Computed values

crystal & space group & observed & method & result \\
\hline
Y3Ir2In3 & P-62m & - & r2SCAN meta-GGA & ρ 9.03 g cm⁻³; energy above the convex hull of competing phases 48 meV atom⁻¹; cohesive energy 4.96 eV atom⁻¹; DOS at the Fermi level 0.54 per eV per atom \\
MnInAlSe$_{4}$ & I$\bar{4}$ & - & r2SCAN meta-GGA & ρ 4.50 g cm⁻³; energy above the convex hull of competing phases -3 meV atom⁻¹; cohesive energy 3.66 eV atom⁻¹ \\
GaRuO4 & I41md & - & r2SCAN meta-GGA & ρ 6.30 g cm⁻³; energy above the convex hull of competing phases 4 meV atom⁻¹; cohesive energy 4.88 eV atom⁻¹ \\
CsNaSi$_{2}$O$_{5}$ & Pna2$_{1}$ & - & r2SCAN meta-GGA & ρ 3.43 g cm⁻³; energy above the convex hull of competing phases -13 meV atom⁻¹; cohesive energy 5.55 eV atom⁻¹ \\
Tl3UF7 & Cm & - & r²SCAN+rVV10 & ρ 7.69 g cm⁻³; energy above the convex hull of competing phases 37 meV atom⁻¹; cohesive energy 4.63 eV atom⁻¹ \\
Zn$_{5}$TeSe$_{4}$ & R3m & - & r²SCAN+rVV10 & ρ 5.44 g cm⁻³; energy above the convex hull of competing phases 20 meV atom⁻¹; cohesive energy 2.92 eV atom⁻¹ \\
Ca$_{2}$Rh$_{4}$PtB$_{4}$ & Fmmm & - & r2SCAN meta-GGA & ρ 8.02 g cm⁻³; energy above the convex hull of competing phases -17 meV atom⁻¹; cohesive energy 5.85 eV atom⁻¹; DOS at the Fermi level 0.10 per eV per atom \\
Ir$_{2}$MnSi & I4/mmm & - & r2SCAN meta-GGA & ρ 14.52 g cm⁻³; energy above the convex hull of competing phases 79 meV atom⁻¹; cohesive energy 6.08 eV atom⁻¹; DOS at the Fermi level 0.28 per eV per atom \\
xenotime YPO4 & I41/amd & density = 4.277 g/cm³ (xenotime, X-ray density) & r²SCAN+rVV10 & ρ 4.29 g cm⁻³; energy above the convex hull of competing phases -211 meV atom⁻¹; cohesive energy 6.57 eV atom⁻¹ \\
K$_{4}$TeO$_{5}$ & I4 & - & r2SCAN meta-GGA & ρ 3.39 g cm⁻³; energy above the convex hull of competing phases -65 meV atom⁻¹; cohesive energy 3.59 eV atom⁻¹ \\
cobalt metal & P4$_{1}$32 & Co (hcp, P63/mmc): cohesive energy = 4.39 eV per atom; Co (α, hcp, P63/mmc): density = 8.9 g/cm³ (293 K) & r2SCAN meta-GGA & ρ 8.97 g cm⁻³; energy above the convex hull of competing phases 60 meV atom⁻¹; cohesive energy 4.67 eV atom⁻¹; DOS at the Fermi level 0.71 per eV per atom \\
CaCuIn$_{3}$ & Pmma & - & r²SCAN+rVV10 & ρ 6.68 g cm⁻³; energy above the convex hull of competing phases 20 meV atom⁻¹; cohesive energy 3.22 eV atom⁻¹; DOS at the Fermi level 0.29 per eV per atom \\